crystal & space group & case & method & remark & formation energy [eV per atom] & measured \\
\hline
HfNbRu2Mo4 & P4/mmm & - & r2SCAN & - & 0.08 & - \\
PbGeSe3 & R3m & - & TPSS & doubtful: it includes the strain energy of another functional's geometry & -0.22 & - \\
MoS₈TaW₂ & No. 156 & - & optB88-vdW & - & -1.11 & - \\
Ga₂SSe₃Tl₂ & No. 156 & - & PET-OMAD-S (machine-learned potential) & doubtful: it includes the strain energy of another functional's geometry & -0.32 & - \\
FeB-type HfSi & Pnma & - & PBE & doubtful: it includes the strain energy of another functional's geometry & -0.80 & formation enthalpy = -34 kcal/mol (298 K, listed as formation energy) \\
ZrCl & P63mc & - & LDA & - & -1.13 & ZrCl (R-3m): formation enthalpy = -63 kcal/mol (single crystal, 298.15 K) \\
alpha-B₂Mo & - & - & PBE & - & -0.29 & formation enthalpy = -0.332 eV/atom (hexagonal, 298 K) \\
BeCSiTe & - & two-dimensional (2D) nanosheet & RPBE+D3+SOC & - & 0.67 & - \\
AuCuSn & No. 139 & - & PBEsol & - & -0.12 & - \\
Br₃Cr & - & two-dimensional (2D) nanosheet & LDA & - & -1.10 & - \\
Ca2ZrTiO6 & I4/m & - & PBE & - & -3.20 & - \\
SnSi2CGe2 & Cm & - & r2SCAN & - & 0.29 & - \\
HfN₂Zr & No. 123 & - & SevenNet-0 (machine-learned potential) & - & -1.75 & - \\
CdMgO₃Zn & No. 8 & - & LDA & doubtful: it includes the strain energy of another functional's geometry & -1.80 & - \\
AsBIn₄Sb₄ & No. 166 & - & PBEsol & - & 0.23 & - \\
HgSe₂Zn & No. 186 & - & PBEsol & - & -0.41 & - \\
Pt₂Si₄TaTi & No. 10 & - & PET-OMat-S (machine-learned potential) & - & -0.53 & - \\
GeSi2C3 & P3m1 & - & MACE-MPA-0 (machine-learned potential) & - & -0.04 & - \\
CuTi₃ & No. 223 & - & LAK & - & 0.01 & - \\
Co₁₁Ge₅Mn₂V₂ & No. 166 & - & PBE & - & -0.21 & - \\
Hf₃NbO₈ & No. 221 & - & MACE-MPA-0 (machine-learned potential) & - & -3.36 & - \\
Ca₂Se₃Te₃Zr₂ & No. 38 & - & PET-OMat-S (machine-learned potential) & - & -1.16 & - \\
FeMgTe₂ & No. 115 & - & PBEsol & not the ground state & -0.15 & - \\
Cd₃SeTe₂ & No. 186 & - & r2SCAN & doubtful: it includes the strain energy of another functional's geometry & -0.60 & - \\